Simulation summary

When a pair made of a F interstitial and a S substitutional on C in 4H-silicon carbide [P63mc] (4H polytype, charge 0, spin 1/2, on the hexagonal site of C, about Cs symmetry, nucleus: S with 4 Si at 2.16 to 2.25 Å and 1 F at 2.26 Å, part of the defect, 2.16 Å from the atom with the most spin) is calculated with hybrid DFT (HSE06) (remark: probably depends on the cell's size), the quadrupole coupling eQVzz/h of ³³S is 5.50 MHz, the field-gradient asymmetry η is 0.11, the net spin on the atom (in its Voronoi cell) is 0.023 electrons, the net s spin on the atom (in its PAW sphere) is 0.009 electrons, the net p spin on the atom (in its PAW sphere) is 0.006 electrons and the net d spin on the atom (in its PAW sphere) is 0.002 electrons. We ran hybrid DFT (HSE06) on a pair made of a B vacancy and a S substitutional on N in cubic boron nitride (charge -1, spin 1/2, about C3v symmetry, nucleus: S with 3 B at 1.84 Å, part of the defect and with the most spin) and found that its quadrupole coupling eQVzz/h of ³³S is -7.14 MHz, its field-gradient asymmetry η is 0.00, its net spin on the atom (in its Voronoi cell) is 0.325 electrons, its net s spin on the atom (in its PAW sphere) is 0.083 electrons, its net p spin on the atom (in its PAW sphere) is 0.222 electrons and its net d spin on the atom (in its PAW sphere) is -0.005 electrons.